Computed values

When a slab model of the (110) surface of Fe (slab thickness of about 8 Å) is calculated with WC, the net magnetic moment is 2.43 μB/atom.
We ran r2SCAN on a (001)-oriented surface of MnReGe2 [P2_1] (thickness t = 14.4 Å) and found that its net magnetic moment is 0.61 μB/atom.
When the (10-10) surface of Fe2Ni [P-3m1] (10.1 Å film) is calculated with LDA (remark: doubtful), the net magnetic moment is 1.85 μB/atom.
When the (110) surface of Heusler MnNi2Sb [Fm-3m] (6.3 Å film) is calculated with PBE, the net magnetic moment is 1.06 μB/atom.
We ran r2SCAN on the (110) surface of La2Co3 [Cmce] (8.5 Å film) and found that its net magnetic moment is 0.43 μB/atom.
We ran PBEsol on Ti2CrN3 [P-3m1] and found that its net magnetic moment is 0.33 μB/atom.
When Co2NiGe [Fm-3m] is calculated with PBE, the net magnetic moment is 0.68 μB/atom.
When the (111) surface of L12 PtFe3 [Pm-3m] (6.5 Å film) is calculated with PBE, the net magnetic moment is 2.27 μB/atom.
We ran r2SCAN on Cr3Se4 [C2/m] and found that its net magnetic moment is 1.43 μB/atom.
When a (311) film of Pd (about 10 Å thick, with Fe for the outermost Pd) is calculated with PBEsol, the net magnetic moment is 0.99 μB/atom.
When VPt3 [Pm-3m] is calculated with PBE, the net magnetic moment is 0.31 μB/atom. Experiment gives VPt3 (Pm-3m) a saturation moment per atom of 0.0253 μB (Cu3Au type, atomically ordered).
When a two-dimensional structure of VAsBr [P3m1] (layer count 2) is calculated with PBE+D3(BJ), the net magnetic moment is 0.20 μB/atom.
We ran PBEsol on a (11-20)-oriented surface of RuCo [R-3m] (thickness t = 5.2 Å) (remark: not the ground state; doubtful) and found that its net magnetic moment is 0.73 μB/atom.
We ran r2SCAN on Ti2Rh5Cu2Al5 [P4mm] and found that its net magnetic moment is 0.04 μB/atom.
We ran WC on a sheet of CdMnBr4 and found that its net magnetic moment is 0.83 μB/atom.
When a (100)-oriented surface of CrCTe [Pmn2_1] (thickness t = 8.5 Å) is calculated with AM05, the net magnetic moment is 0.67 μB/atom.